{"formula": "Cd2ZnSTe2", "sg": "P3m1, #156", "xc": "Stillinger-Weber (force field)", "volume per atom [Å³ per atom]": 28.5}
{"formula": "Y3TiO6", "sg": "Cm, #8", "xc": "PBE", "Ti-site bond length averaged over the 7 nearest neighbours [Å]": 2.416}